compound; space group; system; theory; remark; result
SrUSe2O8; P-1; V_{O}[0] defect (site 8 of 8), 24-atom cell; HSE; -; "theoretical maximum gap around the Fermi energy 1.959 eV; theoretical HOMO-LUMO energy gap ΔEHL 1.757 eV"
Cu2ZnSnS4; I-4; Ca substituting for Zn, 1 in 4; r²SCAN; -; "lattice parameter a 5.445 Å; c-axis lattice parameter 11.02 Å; mean dopant–neighbour distance over the 4 closest atoms 2.642 Å; relative change in volume per atom 3.008 %"
HfZrTiSe6; P312; -; rev-vdW-DF2; -; "D(E) averaged from about 0.4 eV below to about 0.4 eV above EF 0.268 states/eV per atom; ΔH_mix relative to Hf2TiSe6 (P-31m) and Zr2TiSe6 (P-31m) 0.222 meV per atom"
FeCo2Ni2; Cm; -; PBEsol+DMFT; -; theoretical VBM–CBM gap 0.0 eV
KIrS2 (11-20); P-3m1; 7.3 Å film; MS-PBEl; -; VBM depth below vacuum 3.3 eV
IrPdZnSn; I-4m2; -; SevenNet-0 (machine-learned potential); -; lowest Γ-point phonon frequency excluding acoustic modes (imaginary reported as negative) 57.61 cm⁻¹
RbLi2InCl6; R-3; -; vdW-DF-C09; -; electron band mass 0.76 m_e
Hf2S2SeTe; Pm; -; PET-OMat-S+D3(BJ) (machine-learned potential); -; B0 34 GPa
A15 Mo3Al; Pm-3n; Co_{Mo} defect, 4.17% Co; HSE; -; D(E) averaged from about 0.4 eV below to about 0.4 eV above EF 0.426 states/eV per atom
Y4RuIr2; R-3m; neutral Ir interstitial, 28-atom cell; r²SCAN; -; D(E) averaged from about 0.4 eV below to about 0.4 eV above EF 0.451 states/eV per atom
RhPtPdSn; Pmmm; Rh_{Sn}[0] defect, 32-atom cell, from the pure elements; N12; doubtful: it includes the strain energy of another functional's geometry; E_form 2.7 eV
CrMnAl; I4mm; -; GGA-PBEsol; -; "lattice parameter a 2.832 Å; c-axis lattice parameter 8.720 Å; crystal density 6.357 g/cc; avg. NN distance rNN 2.402 Å; closest atom–atom distance 2.337 Å"
Cd3SSe2 (0 1 0); Cc; 12.7 Å film; GGA-PBEsol; -; γ_surf 0.4 J/m²
CrCo5; C2/m; -; PBEsol+SOC; doubtful; "D(E) averaged from about 0.2 eV below to about 0.2 eV above EF 1.337 states/eV per atom; maximum site-projected spin moment 1.361 μB; highest atom-resolved orbital moment mL in absolute value 0.050 μB"
Fe2Pt2Ni3; C2/m; -; MACE-MPA-0 (machine-learned potential); without LO-TO splitting; highest-frequency Γ mode without LO–TO splitting 230 cm⁻¹
Ba2SrCa; P4mm; -; WC; -; E_f 0.0 eV/atom
SnPtO4; -; V_{O}[0] defect (next to 2 Pt and 1 Sn) in a sheet, 36-atom cell; r²SCAN+D3(BJ)-ATM; doubtful; electron affinity χ 5.9 eV
HfTi5N5; P-1; O_{N} defect (site 1 of 3), 1 in 15; GGA-PBEsol; -; D(E) averaged from about 0.4 eV below to about 0.4 eV above EF 0.468 states/eV per atom
HfTi5Ni4Zn2; I4/mmm; -; PET-OMat-S (machine-learned potential); -; "G_Hill 22.09 GPa; Hill-averaged Young's modulus 62.89 GPa; Γ-point frequency of the computational cell's topmost phonon branch 289.0 cm⁻¹; polycrystalline Poisson's ratio ν (Hill average) 0.423; polycrystalline longitudinal sound velocity 4.735 km s⁻¹; shear sound speed (polycrystalline) 1.728 km s⁻¹"
GeNb2SiSb2; P-4m2; -; GGA-PBEsol; -; D(E) averaged from about 0.4 eV below to about 0.4 eV above EF 0.237 states/eV per atom
RhCoCu2Al6 (11-20); P3m1; 4.1 Å film; r²SCAN; -; electron work function 4.6 eV
CoNi3Al4; Pmmm; Zn_{Al} defect (next to 4 Co and 4 Ni), 1 in 16; r²SCAN; -; D(E) averaged from about 0.4 eV below to about 0.4 eV above EF 0.489 states/eV per atom
MoRu5; P-6m2; W substituting for Mo, 16.7% W; r²SCAN; -; "mean dopant–neighbour distance over the 12 closest atoms 2.725 Å; relative change in volume per atom 0.100 %"
BaAgCrTe3 (0 0 1); P2_1/m; 9.5 Å film; GGA-PBEsol; -; electron work function 5.0 eV